DFT results

Within DFT-HSE06, rhombohedral Zr2Ti2C3N (space group R-3m, No. 166) (remark: doubtful: it includes the strain energy of another functional's geometry) is found to have a formation energy of -1.18 eV/atom.
Li2MgCoN2 (space group R3m) was studied in mTASK (remark: not the ground state), where its net magnetic moment equals 0.50 μB/atom.
Within DFT-HSE06, MoPdPt (space group Cmmm) is found to have an elastic Debye temperature of 377.8 K.
Within DFT-PBEsol, cubic MgZrPdCd (space group F-43m, No. 216) is found to have a lowest optical phonon at the zone centre (negative if imaginary) of 89.20 cm⁻¹.
orthorhombic Li2HgSiSe4 (space group Ama2, No. 40) was studied in DFT-HSE06, where its density equals 4.746 g/cm³, its mean distance to the nearest neighbour equals 2.383 Å, its lattice constant a equals 8.389 Å, its lattice constant b equals 8.379 Å and its lattice constant c equals 11.12 Å.
Within r2SCAN+D3(BJ), trigonal NbW3Se6Te2 (space group P3m1, No. 156) is found to have a density of 8.620 g/cm³, a mean distance to the nearest neighbour of 2.581 Å, a lattice constant a of 3.395 Å, a lattice constant c of 26.50 Å and a mean distance from the W site to its 6 nearest neighbours of 2.600 Å.
rhombohedral Ca2Co3Cd (space group R-3m, No. 166) (spin-parallel state) was studied in WC, where its density of states within about 0.2 eV of the Fermi level equals 0.725 states/eV per atom, its spin polarisation near the Fermi level equals -41.73 % and its largest spin moment on one atom equals 1.312 μB.
Cd3Zn5S6Te2 (space group P3m1) was studied in Stillinger-Weber (force field) (remark: without LO-TO splitting), where its highest zone-center phonon frequency equals 440 cm-1.
Within DFT-r2SCAN, orthorhombic CaIrPb2 (space group Cmcm, No. 63) is found to have a longest distance from Ir to its first shell of neighbours of 3.261 Å.
Within r2SCAN+D3(BJ), CO2 (space group Pa-3) (+3% uniaxial strain along [110], other dimensions held) is found to have a mean electron effective mass of 0.70 m_e.
tetragonal CrAg7 (space group I4/mmm, No. 139) was studied in SevenNet-0 (machine-learned potential) (remark: not the ground state), where its elastic Debye temperature equals 179.5 K.
Ca6HfS8 (space group Fm-3m) (-3% uniaxial strain along [111]) was studied in SOGGA11-X, where its calculated smallest direct gap equals 4.943 eV.